Task: estimate the ωB97X-D3(BJ) result for gaseous ZrCl3(OPh)⁻ (doublet, anion of: trichloro(phenoxo)zirconium).
Answer: zero-point energy E_ZP 2.661 eV

Task: estimate the DFT (r2SCAN) result for an O atom (bonded to 3 Zn at 1.85 to 1.91 Å) in amorphous InGaZnO4 of low density (4.75 g/cm³) (defect-free, quenched sample 7) (remark: such values missed their lab check; a learned potential made the glass).
Answer: oxygen-17 quadrupolar coupling C_Q 4.15 MHz and electric-field-gradient (EFG) asymmetry η 0.54

Task: estimate the transition-state theory on rev-vdW-DF2//r2SCAN+rVV10 result for tetrakis(dimethylamido)hafnium adsorbed on a full inhibitor layer of aniline (bound by aniline → C6H6N* + ½ H2; 2.0 per nm²) on clean W(110) surface (in-plane cell area 1.48 nm², pressure of the gas 10 Pa) (remark: not checked against measurements; its electronic state is in doubt; with estimated vibrations).
Answer: common logarithm of the fraction of sites occupied by the intact molecule at equilibrium at 250 °C, disregarding reactions -8.0

Q: What does HSE06-D3(BJ)//r2SCAN+rVV10 give for the etch step (*Ge)(*GeH)2GeH + HCl(g) → (*Ge)(*GeH)GeHCl + *GeH2 (HCl breaking the Ge-Ge chain bond) on Ge(110), with one H on each top Ge atom (1.36 nm² cell) (remark: its k-points omit Γ, so the gap may be too wide)?
A: The calculated electronic gap of the starting thin slab model, counting surface states is 2.47 eV, the slab valence band maximum (VBM) including surface states, relative to vacuum, before reaction is -5.14 eV, the position of the slab's lowest empty level prior to reaction, with the vacuum level set to zero is -2.67 eV, the calculated gap between the highest occupied and lowest unoccupied levels of the thin slab at the TS, including surface states is 2.07 eV and the calculated E_g of the thin slab with adsorbed products, surface states included is 2.41 eV.

Q: What does HSE06-D3(BJ)//r2SCAN+rVV10 give for the reaction [C2H3O2]* + MoCl5 → Cl* + [C2H3O2]MoCl4* at a full inhibitor layer of acetic acid (bound by AcOH + OH* → C2H3O2* + H2O; 5.7 per nm²) on native oxide of Co metal (wurtzite CoO(0001) model, 5.7 bridging OH groups per nm²) (lateral cell area: 1.40 nm²) (remark: not checked against measurements; from a constrained structure, not a true saddle; its electronic state is in doubt)?
A: The transition-state energy relative to the separated reactants is 0.39 eV.

Task: estimate the ωB97M-V/SMD//B3LYP-D4 result for Si–O bond cleavage in Si(OH)2F-OSiH3 (a cluster model of SiO2) by OH⁻ in aqueous solution (no further explicit waters, etchant at 1 mol/L, associative path) (remark: this method missed its lab check; with so few waters the separated reactants lie too high, so the etchant seems too reactive).
Answer: in vacuo electronic energy contribution to the free energy of activation at 25 °C 18.5 kJ mol⁻¹, implicit solvation contribution to the free energy barrier at 25 °C 32.7 kJ mol⁻¹, zero-point correction to the Gibbs free energy barrier at 25 °C -1.5 kJ mol⁻¹, ΔH‡_thermal (25 °C, excl. ZPE) -3.1 kJ mol⁻¹ and activation entropy term −TΔS‡ at 25 °C 6.8 kJ mol⁻¹

Task: estimate the PBE0-D3(BJ)//ωB97X-D3(BJ) result for the gas-phase dissociative electron attachment e⁻ + AlMe2(iBu) → AlMe(iBu) + CH3⁻ (remark: not checked against measurements).
Answer: thermochemical threshold E_th(0 K) 3.44 eV

Task: estimate the rev-vdW-DF2 result for the band of the bend of OH bonded to Si (mixed with the motion of the slab's own bonds; Si-O stretch of OH bonded to Si; 8 modes per cell) on (101)-oriented alpha-cristobalite SiO2 with 4.9 Q3 Si-OH surface sites per nm² (lateral cell size 1.6 nm²) (remark: not checked against measurements).
Answer: infrared intensity per cell for polarization perpendicular to the surface 840 km/mol

Q: What does DD-PBE0 on HSE06 geometries give for F on O's site next to a vacancy of O in alpha-Al2O3 [R-3c] (charge 0, spin 1/2, about C1 symmetry, nucleus: O with 4 Al at 1.85 to 2.02 Å, 3.05 Å from the atom with the most spin)?
A: The isotropic ¹⁷O hyperfine constant A_iso is -40.7 MHz, the b(¹⁷O) in A∥ = a + 2b is -5.45 MHz, the ¹⁷O quadrupolar coupling constant C_Q is 2.58 MHz and the N↑ − N↓ in the atom's Voronoi cell is 0.038 electrons.

Q: What does r2SCAN-D4/SMD//B3LYP-D4 give for the aqueous cleavage of the Si-Si bond of SiH3-SiH3 (a cluster model of silicon) by HF with HCl (direct mechanism with no adduct intermediate, 3 additional explicit waters, preformed etchant complex at 1 mol/L) (remark: this method missed its lab check)?
A: The activation free energy at 25 °C (largest rise from the reactants or any earlier minimum) is 114.3 kJ mol⁻¹ and the log10 of the Eyring rate constant per bond (s⁻¹) at 25 °C and 1 M preassociated etchant is -7.2.

Task: estimate the PBE0-D3(BJ)//ωB97X-D3(BJ) result for gaseous Ti(NH2)⁻ (triplet, anion of: amidotitanium) (remark: the singlet is spin-contaminated, so the true gap is probably about twice this).
Answer: S–T gap E_singlet − E_triplet (without ZPVE) 0.43 eV

Q: What does binary-encounter-Bethe (BEB) theory on Hartree-Fock orbitals with an ωB97M-V threshold give for gaseous YCl2(OEt) (name: dichloro(ethoxo)yttrium) (remark: not checked against measurements; Hartree-Fock's electronic state may differ from DFT's)?
A: The σ_ion (total, electron impact, 12 eV) is 0.185 Å², the σ_ion (total, electron impact, 15 eV) is 2.17 Å², the σ_ion (total, electron impact, 20 eV) is 6.06 Å², the σ_ion (total, electron impact, 30 eV) is 11.3 Å², the σ_ion (total, electron impact, 50 eV) is 15.8 Å² and the σ_ion (total, electron impact, 70 eV) is 16.8 Å².

Q: What does PBE0-D3(BJ)//ωB97X-D3(BJ) give for gaseous BFCl (name: chlorofluoroboron) (remark: not checked against measurements)?
A: The ionisation energy (vertical) is 9.61 eV, the vertical electron affinity is 0.61 eV, the adiabatic EA is 1.18 eV and the vertical photodetachment energy of the anion is 2.15 eV.

Task: estimate the PBE0-D3(BJ) result for the gas-phase reaction MnH(CO)5 → Mn(CO)5 + H.
Answer: Mn-H bond length to the leaving ligand in the reactant 1.561 Å, overall Wiberg-Mayer bond order between the leaving ligand and the rest of the complex 0.48, relaxed force constant of the bond that breaks 208 N/m, Bader charge of the leaving ligand in the reactant -0.19 e and non-ZPE-corrected dissociation energy to fragments in their unrelaxed geometries 283 kJ mol⁻¹

Q: What does r2SCAN+rVV10 give for a freestanding GaN thin film with (10-10) orientation and 6 cation layers derived from the wurtzite structure (P63mc) (2×1 supercell, 5 H2O adsorbed on each surface per 33 Å² cell) (remark: not checked against measurements)?
A: The mean bond length in cation plane 1 from each surface, averaged over both sides is 1.917 Å, the mean bond length in cation plane 2 from each surface, averaged over both sides is 1.949 Å and the mean bond length in cation plane 3 from each surface, averaged over both sides is 1.948 Å.

Task: estimate the transition-state theory on r2SCAN+rVV10 result for the reaction Si-H* + ZrCl4 → Si-Cl* + ZrHCl3 (ligand's swap with surface hydrogen) on Si(100)-(2×1), with one H on each dimer atom (1.18 nm² cell) (remark: not checked against measurements; the products lie above the transition state).
Answer: log10(k_f/s⁻¹) at 300 °C starting from the adsorbed pre-reaction complex 2.2 and log10(k_f/s⁻¹) at 400 °C starting from the adsorbed pre-reaction complex 3.6

Q: What does DFT (r2SCAN) give for a hydrogen–oxygen defect pair (H(i)–O(F)) in CaF2 (calcium fluoride) [Fm-3m] (ground-state configuration in each charge state) (remark: not checked against measurements)?
A: The (+/0) CTL above the VBM is 0.93 eV, the pressure dependence of the (+1/0) level above E_V, d(E_T − E_V)/dP is -19 meV/GPa and the linear pressure coefficient of E_CBM − ε(+1/0) is 87 meV/GPa.

Q: What does HSE06 on r2SCAN geometries give for an O atom (bonded to 1 In, 1 Ga and 1 Zn; 3.05 Å from the defect) at interstitial H (charge +1; as a hydroxyl; nearest metals In at 2.6 Å, In at 2.8 Å, In at 2.9 Å, In at 3.0 Å and Ga at 3.1 Å) in amorphous In-Ga-Zn-O (In:Ga:Zn = 2:2:1) (remark: such values missed their lab check; a learned potential made the glass; the sign means little, as η is near 1)?
A: The oxygen-17 quadrupolar coupling C_Q is -4.82 MHz.

Task: estimate the hybrid DFT (HSE06) result for wz-GaN:Ca,Hf with 12.5% Ca and 12.5% Hf as percentages of all cation sites (fully relaxed, single Ga36Ca6Hf6N48 SQS) (remark: not checked against measurements).
Answer: c-axis longitudinal acoustic velocity with piezoelectric stiffening 6.55 km/s

Task: estimate the RPBE//r2SCAN+rVV10 result for the reaction WF6 → WF5* + F* (with further changes of bonds) on disordered RuO2/Ru(0001) with 3.8 OH nm⁻², a stand-in for ruthenium's native oxide (lateral cell area: 1.57 nm²) (remark: r2SCAN+rVV10 missed its lab check on barriers; includes a rearrangement of the surface; its electronic state is in doubt; one patch of a glass that a learned potential made).
Answer: E_a from the adsorbed state 0.22 eV

Q: What does DFT (r2SCAN) give for an O atom (bonded to 3 In and 1 Ga; 2.56 Å from the defect) at an O vacancy (charge 0; the missing O was bonded to 4 In; nearest metals In at 1.9 Å, In at 2.1 Å, In at 2.2 Å, In at 2.6 Å and In at 3.6 Å) in amorphous In-Ga oxide (In:Ga = 2:1) (remark: not checked against measurements; a learned potential made the glass; it may ionize in a larger cell; with the core hole its sign may differ)?
A: The O 1s binding energy shift in the initial-state approximation, relative to the O mean in the pristine film is 0.33 eV and the initial-state chemical shift of the O 1s XPS binding energy from the same atom's defect-free value is 0.34 eV.

Task: estimate the rev-vdW-DF2 result for solid Sc(C5H7O3)3 (C5H7O3 has SMILES COC(=O)C=C(C)[O-]) (molecular solid in P-1, primitive cell of 2 formula units, assumed to pack like the corresponding aluminum compound).
Answer: mass per unit volume 1.390 g/cm3

Task: estimate the r2SCAN+rVV10 result for one Ga atom on free-standing graphene with a four-atom hole (one C and its three neighbours) (where it lands) (remark: this method missed its lab check).
Answer: atom-to-midplane distance of the sheet 2.15 Å

Task: estimate the r2SCAN on r2SCAN+rVV10 geometries result for a vacancy of O at the head-to-tail 90° domain wall on (011) in polar orthorhombic (Pca21) HfO2 (a twin that exchanges b and c, by the operation (a,c,b), charge +2, defect at (0.25, 0.75, 0.75) of the non-polar parent's cell, 3-fold O site, one defect per 74 Å² of wall) (remark: not checked against measurements; the periodic cell distorts the wall's potential step; a lower state, in which the wall leaves or distant rows reverse, isn't counted; the wall slides freely from some places; uncorrected for its images' field, which can attract the wall).
Answer: E_bind (defect–wall, positive when attractive) 0.809 eV

Task: estimate the ωB97M-V//ωB97X-D3(BJ) result for the gas-phase ion-pair formation e⁻ + SeMe(NCO) → Se(NCO)⁻ + CH3⁺ + e⁻ (remark: not checked against measurements).
Answer: thermochemical threshold E_th(0 K) 9.76 eV

Q: What does ωB97M-V//PBE0-D3(BJ) give for the gas-phase reaction ZrCl3(SMe) → ZrCl3 + SMe (remark: not checked against measurements)?
A: The BDE_298 is 340.4 kJ mol⁻¹, the Gibbs free energy change of the reaction at 298 K and 1 bar is 293 kJ mol⁻¹, the Gibbs free energy change of the reaction at 500 K and 1 bar is 259 kJ mol⁻¹ and the Gibbs free energy change of the reaction at 700 K and 1 bar is 227 kJ mol⁻¹.

Q: What does r2SCAN-D4//ωB97X-D3(BJ) give for the electron-impact fragmentation of AlFI gas into the cation AlF⁺ and the atomic anion I⁻ (remark: not checked against measurements)?
A: The thermochemical threshold E_th(0 K) is 8.21 eV.

Task: estimate the ωB97M-V//PBE0-D3(BJ) result for the gas-phase reaction SiI3N(C(CH3)(NCH(CH3)2))(CH(CH3)2) → CH3CH(CH3)NC(CH3)NC(CH3)CH3 + SiHI3 (remark: not checked against measurements).
Answer: Δ_rH(298 K) 172.0 kJ mol⁻¹

Q: What does r2SCAN+rVV10//rev-vdW-DF2 give for the decomposition of surface-bound CH3CCHC to surface-bound CH2CCHC and hydrogen adatom on Ni(111) (remark: the same calculation in rev-vdW-DF2 missed its lab check)?
A: The activation barrier relative to the adsorbed reactant is 0.42 eV.

Task: estimate the RPBE//rev-vdW-DF2 result for the reaction MoO2(acac)2(g) + Zn(C2H5)2(g) → Mo(s) + Zn(g) + CHCCCH(g) + 2 C2H4(g) + 6 CO(g) + 7 H2(g) (acac: acetylacetonate) (remark: this method missed its lab check, putting depositions too far uphill).
Answer: electronic energy of reaction 14.87 eV, Gibbs free energy of reaction at 200 °C and 1 bar partial pressure of each gas 2.81 eV, Gibbs free energy of reaction at 300 °C and 1 bar partial pressure of each gas 0.71 eV and Gibbs free energy of reaction at 400 °C and 1 bar partial pressure of each gas -1.39 eV

Q: What does PBEsol on HSE06 geometries give for an oxygen–aluminum defect pair (O(i)–Al(Si)) in β-silicon nitride (charge +1, spin 1, about C1 symmetry, nucleus: Al with 4 N at 1.79 to 1.95 Å and 1 O at 1.92 Å, part of the defect, 1.88 Å from the atom with the most spin)?
A: The ²⁷Al C_Q is 13.4 MHz and the N↑ − N↓ in the atom's Voronoi cell is -0.002 electrons.

Task: estimate the optB88-vdW//r2SCAN+rVV10 result for (2,4-dimethylpentadienyl)(ethylcyclopentadienyl)ruthenium adsorbed on a full inhibitor layer of butanal (bound by butanal → C4H7O* + ½ H2; 3.8 per nm²) on clean Ru(0001) surface (lateral cell area: 1.57 nm²) (remark: not checked against measurements).
Answer: ΔE_ads for the molecularly adsorbed state (negative = stable) -0.86 eV